Computed values

We ran HSE06 on r2SCAN geometries on a Zn atom (bonded to 3 O; 3.33 Å from the defect) at an O vacancy (charge 0; the missing O was bonded to 3 In; nearest metals In at 1.9 Å, In at 2.0 Å, In at 3.0 Å, Zn at 3.3 Å and In at 3.6 Å) in a-InGaZnO4 at a low density of 4.75 g/cm³ (remark: such values missed their lab check; a learned potential made the glass) and found that its ⁶⁷Zn C_Q is 54.9 MHz.

We ran transition-state theory on HSE06-D3(BJ)//r2SCAN+rVV10 on benzotriazole adsorbed on a-SiO2 (4.1 OH/nm²) (surface cell area 1.45 nm²) (remark: not checked against measurements; one patch of a glass that a learned potential made; the slab has a lower form) and found that its Ea(molecular desorption, 250 °C) in the Arrhenius rate law is 1.45 eV, its log10 k_des (k_des in s⁻¹) for desorption of the intact molecule at 150 °C is 1.4, its log10 k_des (k_des in s⁻¹) for desorption of the intact molecule at 250 °C is 4.8, its log10 k_des (k_des in s⁻¹) for desorption of the intact molecule at 350 °C is 7.0 and its log10 k_des (k_des in s⁻¹) for desorption of the intact molecule at 450 °C is 8.6.